Computed values

DFT-r2SCAN run on an O vacancy in amorphous Ga-Zn oxide (Ga:Zn = 5:1), mean over O sites bonded to 3 Ga + 1 Zn (remark: a learned potential made the glass; not checked against measurements) finished: energy relative to the average O site (charge +2) = -0.12 eV
RPBE//rev-vdW-DF2 run on CoH(PF3)4_ad on the CoAl(110) facet terminated by both Al and Co and already bearing PF3 at a surface density of 1.9 nm⁻², supercell area of 1.6 nm² (remark: the same calculation in rev-vdW-DF2 missed its lab check on clean surfaces) finished: adsorption energy (negative if bound) = 0.32 eV, change in adsorption energy from the clean surface (positive if weaker) = 0.06 eV
a collision-limit estimate on PBE0-D3(BJ) run on gas-phase reaction AlMe(OH)2 → AlMe(OH) + OH (remark: not checked against measurements) finished: log10 of an upper bound on the high-pressure rate constant in s⁻¹ (200 °C) = -38.9, log10 of an upper bound on the high-pressure rate constant in s⁻¹ (300 °C) = -29.0, log10 of an upper bound on the high-pressure rate constant in s⁻¹ (400 °C) = -22.0
PBEsol + Landauer transport run on the Σ17 (410)[001] symmetric tilt grain boundary in rock-salt TaC (remark: the same calculation in r2SCAN missed its lab check on pure metals' clean boundaries) finished: specific resistance = 3.80 fΩ m², mean electron reflection probability = 79.0 %, Landauer conductance per area = 0.2080 ×10¹⁵ S/m²
DD-PBE0 on HSE06 geometries run on HfSiO4 (I41/amd), hydrogen–nitrogen defect pair (H_i–N_O), charge -1, spin 1/2, about C1 symmetry, nucleus: O with 1 Si at 1.61 Å and 2 Hf at 2.18 Å, 2.18 Å from the atom with the most spin (remark: this charge is never the stable one) finished: isotropic ¹⁷O hyperfine coupling a = 7.51 MHz, axial ¹⁷O hyperfine coupling b (A∥ = a + 2b) = -1.49 MHz, net spin on the atom (in its Voronoi cell) = 0.044 electrons
DFT-HSE06 run on 2H-WSe2 (P63/mmc), sulfur at the selenium position, chemical potentials referenced to the elemental phases (remark: not checked against measurements) finished: formation energy with Fermi level in mid gap = -0.39 eV, most stable charge with Fermi level in mid gap = 0.00 e, formation energy with Fermi level at valence band top (charge 0) = -0.39 eV
LAK on r2SCAN geometries run on amorphous multicomponent oxide with In, Ga and Zn cations in a mole ratio of 2:1:1, O atom (bonded to 2 In and 2 Zn; 3.91 Å from the defect) at interstitial H (charge -1; as H on metal; nearest metals Zn at 1.6 Å, Ga at 1.8 Å, In at 3.0 Å, In at 3.2 Å and Zn at 3.3 Å) (remark: such values missed their lab check; a learned potential made the glass; usually not the lowest form at this charge) finished: quadrupole coupling C_Q of ¹⁷O = 1.76 MHz
DFT-r2SCAN run on InGaZnO4 (amorphous), Zn atom (with a share of the trapped electrons; neighbours O at 2.02, 2.05 and 2.09 Å; nearest metal Ga at 2.38 Å; 1.51 Å from the defect) at an O vacancy (charge 0; the missing O was bonded to 1 In, 1 Ga and 2 Zn; nearest metals Zn at 1.5 Å, Ga at 2.0 Å, Zn at 2.3 Å, In at 2.9 Å and Ga at 3.3 Å) (remark: not checked against measurements; a learned potential made the glass; with the core hole its sign may differ) finished: initial-state Zn 1s binding-energy shift (relative to its element's mean in the defect-free film) = 0.56 eV, initial-state Zn 1s binding-energy shift (relative to the same atom without the defect) = 0.72 eV
scalar-relativistic CCSD(T) run on an isolated pair of neutral F and Xe atoms, lowest electronic state found, head-on collision, by centre-of-mass energy (remark: not checked against measurements) finished: distance of closest approach (at 1 eV) = 1.833 Å, distance of closest approach (at 3 eV) = 1.655 Å, distance of closest approach (at 10 eV) = 1.421 Å, distance of closest approach (at 30 eV) = 1.198 Å, distance of closest approach (at 100 eV) = 0.956 Å, distance of closest approach (at 300 eV) = 0.725 Å
DFT-PBEsol run on polar orthorhombic (space group No. 29) ZrO2 co-substituted with Y (3.12% of cation sites) and Sc (3.12% of cation sites) plus compensating O-site vacancies (1.56% of O sites), zero external stress, random alloy modelled by one Zr30YScO63 SQS finished: mean static permittivity (at fixed strain) = 26.1, static permittivity along the long axis a (at fixed strain) = 22.3, static permittivity along b (at fixed strain) = 28.0, static permittivity along the polar axis c (at fixed strain) = 28.0
r2SCAN+rVV10 run on amorphous Si3N4 surface with 4.3 NH2 and 4.3 NH groups per nm², surface Si atom (bonded to 3 N, and to N of the adsorbate; 1.3 Å below the adsorbate-free surface's top heavy atom) beside intact adsorbed Ti(NMe2)4, coverage = 0.86/nm2 (remark: one small patch, and a learned potential made the glass; the surface is metastable, as it has a lower form; partly dissociated, with a bond stretched by over 18%; a bond of the surface opens) finished: shortest bond length Si-N = 1.71 Å, longest bond length Si-N = 1.75 Å, bond length Si-N (to the adsorbate) = 1.83 Å
PBEsol + Landauer transport run on Si-decorated Σ9 [1-10] (221) symmetrical tilt GB in CsCl-type NiAl (Si on Al sites), solute coverage 4.06 atoms/nm² (remark: the same calculation in r2SCAN missed its lab check on pure metals' clean boundaries; a lower structure may exist; may not be converged) finished: specific resistance added to the clean boundary's = -0.080 fΩ m², specific resistance = 0.982 fΩ m², mean electron reflection probability = 51.1 %, Landauer conductance per area = 0.5203 ×10¹⁵ S/m²
rev-vdW-DF2 run on substitutional Hf on the W site in freestanding 2H-WS2 monolayer (remark: a lower bound, as the guest's own compounds aren't counted; not checked against measurements) finished: formation energy when neutral (W-rich, with Hf from hcp Hf) = -0.35 eV, formation energy when neutral (S-rich, with Hf from hcp Hf) = -2.84 eV
DFT-r2SCAN run on amorphous multicomponent oxide with In, Ga and Zn cations in a mole ratio of 1:3:2, Ga atom (bonded to 5 O; 3.42 Å from the defect) at an O vacancy holding one H (charge -1; as H on metal; the missing O was bonded to 1 In, 1 Ga and 2 Zn; nearest metals Zn at 1.4 Å, Ga at 1.6 Å, Zn at 2.3 Å, In at 2.4 Å and Ga at 3.4 Å) (remark: not checked against measurements; a learned potential made the glass; it may ionize in a larger cell; metals trap two of the electrons, and in HSE06 such forms are almost never as stable as charge +1; without the cell's charged background, about 0.2 eV higher per unit of positive charge; with the core hole its sign may differ) finished: initial-state Ga 1s binding-energy shift (relative to its element's mean in the defect-free film) = -0.02 eV, initial-state Ga 1s binding-energy shift (relative to the same atom without the defect) = -0.21 eV
r2SCAN with semicore states run on Ga2O3 (amorphous), O atom (bonded to 3 Ga at 1.85 to 1.99 Å) (the higher in coupling of 2 such), defect-free, melt-quenched sample 3 (remark: such values missed their lab check; a learned potential made the glass) finished: quadrupole coupling C_Q of ¹⁷O = 4.77 MHz
DFT-HSE06 run on interstitial H near the SiO2/Si0.75Ge0.25(001) interface, with the Si0.75Ge0.25 strained to Si, 2.0 Å into the amorphous SiO2 from interface 2, bonded to 1 O at charge +1, bonded to 1 H at charge -1, Fermi level at the VBM of Si0.75Ge0.25, against H2 molecules (remark: one site in one model; the defect moves or rebonds away from this site; not checked against measurements) finished: formation energy (charge 0) = 1.39 eV
DFT-HSE06 run on Si, cobalt–germanium defect pair (Co_i–Ge_Si), charge +1, spin 1, about C2v symmetry, nucleus: Co with 9 Si at 2.42 to 2.75 Å and 1 Ge at 2.77 Å, part of the defect and with the most spin finished: net spin on the atom (in its Voronoi cell) = 1.812 electrons, net s spin on the atom (in its PAW sphere) = 0.009 electrons, net p spin on the atom (in its PAW sphere) = 0.009 electrons, net d spin on the atom (in its PAW sphere) = 1.799 electrons
ωB97X-D3(BJ) run on gaseous SiHCl2Br, name: bromodichlorosilane finished: Hirshfeld charge on the Si atom = 0.32 e, Hirshfeld charge on the H atom = -0.05 e, Hirshfeld charge on each Cl atom = -0.10 e, Hirshfeld charge on the Br atom = -0.08 e
DD-PBE0 on HSE06 geometries run on alpha-quartz SiO2 (P3221), Sn on Si's site next to interstitial O, charge +2, spin 1, about C1 symmetry, nucleus: Sn with 5 O at 1.88 to 2.39 Å, part of the defect, 3.42 Å from the atom with the most spin (remark: the isotropic part lacks core polarization) finished: isotropic ¹¹⁹Sn hyperfine coupling a = 5.03 MHz, axial ¹¹⁹Sn hyperfine coupling b (A∥ = a + 2b) = -0.79 MHz
DFT-r2SCAN run on an O vacancy with added N near the interface of amorphous Al2O3 on amorphous InGaZn4O7, 1.9 Å into the amorphous Al2O3 from interface 1 (remark: one site in one model; a metastable level in HSE06; the same calculation in HSE06 missed its lab check) finished: transition level above valence band of amorphous InGaZn4O7 (+1/0) = 0.69 eV
CCSD(T)//PBE0-D3(BJ) run on gas-phase reaction BCpMe2 → BMe2 + Cp (remark: not checked against measurements) finished: bond dissociation enthalpy at 298 K = 362.0 kJ/mol
DFT-PBEsol run on two layers of pseudomorphic W on Mo(110) (remark: the added element's arrangement is assumed) finished: work function = 4.92 eV
LAK + Boltzmann transport with a constant relaxation time run on L21 ScNi2Sn, r²SCAN geometry (remark: the same calculation in r2SCAN missed its lab check on Hall coefficients for a constant mean free path) finished: ordinary weak-field Hall coefficient at 295 K (negative if electron-like) = 3.41 ×10⁻¹⁰ m³/C
scalar-relativistic MP2 run on single gas-phase pair of neutral Mg and Sb atoms, lowest-lying state found, central collision (b = 0), energy in the centre-of-mass frame (remark: not checked against measurements) finished: distance of closest approach (at 1000 eV) = 0.527 Å